Calculated properties

1. LiH$_2$AsOF$_6$ in Imma, Mg incorporated on the Li sublattice (Mg$_\text{Li}$), 1/4 substitution: HSE computed largest E$_g$ near the Fermi energy 4.010 eV, computed E$_{LUMO}$ − E$_{HOMO}$ 1.744 eV, total spin moment m$_s$ of the cell 1 μB, largest local spin magnetic moment μ$_{spin}$ 0.255 μB